r²SCAN predicts that ZrMn3B2 (P6/mmm) has a principal EFG component Vzz at the Zr site of -1.33 ×10²¹ V/m², a Zr quadrupolar asymmetry parameter ηQ of 0.00, a modulus of the zirconium nuclear quadrupole coupling e²Qq/h of 5.68 MHz, a Zr NQR frequency ν_NQR (highest line) of 1.70 MHz, a principal EFG component Vzz at the Mn site of -7.38 ×10²¹ V/m² and a Mn quadrupolar asymmetry parameter ηQ of 0.42.

r²SCAN predicts that CaMn2AsN (Cmcm) has a largest sphere-integrated spin magnetic moment of 3.11 Bohr magnetons and an energy of the lowest competing magnetic order relative to the lowest altermagnetic order of -279 meV per magnetic atom.

r²SCAN gives ScNiGa3 (Pnma) a modulus of the nickel nuclear quadrupole coupling e²Qq/h of 4.50 MHz and a Ni NQR frequency ν_NQR (highest line) of 2.37 MHz.

r²SCAN gives Li6Ag5Zn (C2/m) a calculated energy gap of 0.00 eV.

r2SCAN+U predicts that Mn2Fe5Si8O24 (Pnnm) has a VB1–VB2 splitting in the spin channel of the VBM of 0.00 eV and an absolute energy difference between the majority- and minority-spin VBMs of 0.08 eV.

r²SCAN gives Sc6Sb3AsSe2 (C2/m) an intraband plasma frequency of 3.69 eV, an rms band velocity at the Fermi level of 5.82 ×10⁵ m/s, a ρλ of 21.3 ×10⁻¹⁶ Ω m², a lowest Drude plasma frequency of 3.54 eV, a maximum Drude plasma frequency of 3.77 eV and a ρ0λ along the best axis of 20.4 ×10⁻¹⁶ Ω m².

HSE gives CdVSbO6 (P-31c) a calculated smallest direct gap of 3.12 eV, a calculated Eg^SOC of 2.92 eV and a calculated smallest direct gap including spin–orbit coupling (SOC) of 3.11 eV.

r2SCAN shifted to the HSE06 gap gives Er2Cu2O5 (Pna21) a refractive index extrapolated to infinite wavelength of 1.97, a high-frequency dielectric constant of 3.89, an index of refraction at 589 nm of 2.02, a birefringence in the long-wavelength limit of 0.087, a birefringence Δn at 589 nm of 0.105 and an Abbe number of 26.